Simulation summary

crystal & system & theory & remark & result \\
\hline
bare (001) surface of the monoclinic polymorph of HfO2 & ordered monolayer of the carboxylic acid C11H5F17O2 (R-COOH → RCOO* + H*, R = 1H,1H,2H,2H-perfluorodecyl, H* on a surface anion), coverage 2.53 molecules nm⁻², 2 per surface cell & optB88-vdW on rev-vdW-DF2 geometries & this kind of calculation missed its lab check; such changes were mostly too negative; includes a rearrangement of the surface & change in work function on coating (the step in the vacuum level, with no band bending) -0.96 eV \\
(0001) face of bare cobalt & ordered monolayer of the phosphonic acid C11H25O3P (R-PO(OH)2 → RPO3H* + ½ H2, R = undecyl), coverage 3.81 molecules nm⁻², 1 per surface cell & r2SCAN+rVV10 on rev-vdW-DF2 geometries & this kind of calculation missed its lab check; such changes were mostly too negative & change in work function on coating -1.59 eV \\
bare Ag(111) & ordered monolayer of the carboxylic acid C9H18O2 (R-COOH → RCOO* + ½ H2, R = octyl), 5.56 molecules per nm², 2 per cell & BEEF-vdW on rev-vdW-DF2 geometries & this kind of calculation missed its lab check; such changes were mostly too negative & change in work function on coating -0.06 eV \\
(110) face of bare tungsten & ordered monolayer of the amine C8H19N (R-NH2 → RNH2*, R = octyl), coverage 3.54 molecules nm⁻², 1 per surface cell & rev-vdW-DF2 & this kind of calculation missed its lab check; such changes were mostly too negative & change in work function on coating -2.51 eV \\
α-quartz SiO2(0001) surface with a geminal silanol density of 9.7 nm⁻² & ordered monolayer of the aminosilane C8H21NSi (O-H* + R-SiMe2(NMe2) → O-SiMe2R* + HNMe2, R = butyl), coverage 2.44 molecules nm⁻², 2 per surface cell & optB88-vdW on rev-vdW-DF2 geometries & this kind of calculation missed its lab check; such changes were mostly too negative & change in work function on coating (the step in the vacuum level, with no band bending) -0.97 eV \\
bare Cu(100) & ordered monolayer of the phosphonic acid C12H27O3P (R-PO(OH)2 → RPO3* + H2, R = dodecyl), 4.51 molecules per nm², 2 per cell & BEEF-vdW on rev-vdW-DF2 geometries & this kind of calculation missed its lab check; such changes were mostly too negative & change in work function on coating 0.22 eV \\
pristine Cu2O(111) & ordered monolayer of the carboxylic acid C9H18O2 (R-COOH → RCOO* + H*, R = octyl, H* on a surface anion), coverage 3.23 molecules nm⁻², 1 per surface cell & BEEF-vdW on rev-vdW-DF2 geometries & this kind of calculation missed its lab check; such changes were mostly too negative; a non-stoichiometric surface may be more stable; protons moved, so the layer isn't quite the equation's product; includes a rearrangement of the surface & change in work function on coating (the step in the vacuum level, with no band bending) -1.33 eV \\
(110) face of bare molybdenum & ordered monolayer of the carboxylic acid C3H6O2 (R-COOH → RCOO* + ½ H2, R = ethyl), coverage 3.58 molecules nm⁻², 1 per surface cell & rev-vdW-DF2 & this kind of calculation missed its lab check; such changes were mostly too negative; a carboxylate has bent over, and binds through its carbon too & change in work function on coating -0.95 eV \\
H-passivated Si(100)-2×1 surface with H–Si–Si–H dimers & ordered monolayer of the alkyne C8H6 (Si-H* + R-C≡CH → Si-CH=CHR*, R = phenyl), coverage 3.38 molecules nm⁻², 2 per surface cell & optB88-vdW on rev-vdW-DF2 geometries & this kind of calculation missed its lab check; such changes were mostly too negative & change in work function on coating (the step in the vacuum level, with no band bending) -0.88 eV \\
adsorbate-free α-Al2O3(0001) & ordered monolayer of the thiol C6H6S (R-SH → RS* + H*, R = phenyl, H* on a surface anion), coverage 2.56 molecules nm⁻², 1 per surface cell & rev-vdW-DF2 & this kind of calculation missed its lab check; such changes were mostly too negative & change in work function on coating (the step in the vacuum level, with no band bending) -0.51 eV \\
(0001) face of bare ruthenium & ordered monolayer of the carboxylic acid C12H24O3 (R-COOH → RCOO* + ½ H2, R = 11-hydroxyundecyl), coverage 5.29 molecules nm⁻², 1 per surface cell & r2SCAN+rVV10 on rev-vdW-DF2 geometries & this kind of calculation missed its lab check; such changes were mostly too negative & change in work function on coating -2.27 eV \\
Ge(100)-(2×1), with one H on each dimer atom & ordered monolayer of the alkyne C6H10 (Ge-H* + R-C≡CH → Ge-CH=CHR*, R = butyl), 3.13 molecules per nm², 1 per cell & BEEF-vdW on rev-vdW-DF2 geometries & this kind of calculation missed its lab check; such changes were mostly too negative & change in work function on coating (the step in the vacuum level, with no band bending) -0.81 eV \\
bare (001) surface of the monoclinic polymorph of WO3 & ordered monolayer of the amine C8H19N (R-NH2 → RNH2*, R = octyl), coverage 3.69 molecules nm⁻², 2 per surface cell & r2SCAN+rVV10 on rev-vdW-DF2 geometries & this kind of calculation missed its lab check; such changes were mostly too negative & change in work function on coating (the step in the vacuum level, with no band bending) -2.02 eV \\
pristine TiN(100) & ordered monolayer of the carboxylic acid C5H10O2 (R-COOH → RCOO* + ½ H2, R = butyl), coverage 4.48 molecules nm⁻², 2 per surface cell & optB88-vdW on rev-vdW-DF2 geometries & this kind of calculation missed its lab check; such changes were mostly too negative; noisy by about 0.05 eV & change in work function on coating 0.15 eV \\
pristine (101) face of TiO2 in the anatase structure & ordered monolayer of the thiol C6H6S (R-SH → RS* + H*, R = phenyl, H* on a surface anion), coverage 5.17 molecules nm⁻², 2 per surface cell & optB88-vdW on rev-vdW-DF2 geometries & this kind of calculation missed its lab check; such changes were mostly too negative & change in work function on coating (the step in the vacuum level, with no band bending) -1.01 eV \\
(111) face of bare gold & ordered monolayer of the thiol C6HF5S (R-SH → RS* + ½ H2, R = pentafluorophenyl), coverage 3.43 molecules nm⁻², 2 per surface cell & BEEF-vdW on rev-vdW-DF2 geometries & this kind of calculation missed its lab check; without the metal adatoms that real thiolates bind; such changes were mostly too negative; without the herringbone reconstruction & change in work function on coating 0.38 eV \\
β-Si3N4(0001) surface with 6.0 OH/nm² and 6.0 NH/nm² & ordered monolayer of the silanetriol C4H12O3Si (O-H* + R-Si(OH)3 → O-Si(OH)2R* + H2O, R = butyl), coverage 2 molecules nm⁻², 1 per surface cell & optB88-vdW on rev-vdW-DF2 geometries & this kind of calculation missed its lab check; such changes were mostly too negative; the silanes aren't cross-linked & change in work function on coating (the step in the vacuum level, with no band bending) -0.35 eV \\
bare (-111) surface of the monoclinic polymorph of ZrO2 & ordered monolayer of the carboxylic acid C7H6O2 (R-COOH → RCOO* + H*, R = phenyl, H* on a surface anion), coverage 2.25 molecules nm⁻², 1 per surface cell & BEEF-vdW on rev-vdW-DF2 geometries & this kind of calculation missed its lab check; such changes were mostly too negative & change in work function on coating (the step in the vacuum level, with no band bending) -0.85 eV \\
bare wurtzite ZnO(10-10) & ordered monolayer of the phosphonic acid C4H11O3P (R-PO(OH)2 → RPO3H* + H*, R = butyl, H* on a surface anion), coverage 2.39 molecules nm⁻², 2 per surface cell & r2SCAN+rVV10 on rev-vdW-DF2 geometries & this kind of calculation missed its lab check; such changes were mostly too negative; protons moved, so the layer isn't quite the equation's product & change in work function on coating (the step in the vacuum level, with no band bending) -0.37 eV \\
bare rutile SnO2(110) & ordered monolayer of the thiol C8H18S (R-SH → RS* + H*, R = octyl, H* on a surface anion), 4.66 molecules per nm², 2 per cell & optB88-vdW on rev-vdW-DF2 geometries & this kind of calculation missed its lab check; sensitive to the slab's thickness; such changes were mostly too negative; the slab's gap closes, so charge may pass between its sides & change in work function on coating (the step in the vacuum level, with no band bending) -2.63 eV \\